crystal	symmetry	system	functional	vacuum work function [eV]
Sc5Bi4Te(110) surface	I4/m, tetragonal	13.2 Å film	DFT-r2SCAN	3.86